## Fe2PdCo3Ni3 (space group P31m)
LDA results
remark: doubtful: it includes the strain energy of another functional's geometry
energy of mixing from FeCoNi and PdCoNi in the P3m1 structure: 2.738 meV/atom